Formula & Space group & Functional & Remark & Result \\
\hline
Li2PtGa & F-43m & DFT (r2SCAN) & - & rigidity modulus 36 GPa; tensile modulus 95 GPa \\
β′-Eu$_{2}$Mo$_{3}$O$_{12}$ & - & r2SCAN+U & the magnetic order is undecided & magnetic moment per atom 0.71 Bohr magnetons per atom \\
NaLa$_{4}$Pd$_{15}$ & #123 & DFT (r2SCAN) & the magnetic order is undecided & maximum magnetic moment on an individual atom 0.25 Bohr magnetons; magnetic polarization J 0.02 T; absolute spin polarisation at the Fermi level 14 %; energy of the lowest non-ferromagnetic order relative to the ferromagnetic state 0.0 meV per magnetic atom \\
RbSc(CO3)2 & R-3 & DFT (r2SCAN) & - & theoretical band gap 4.01 eV \\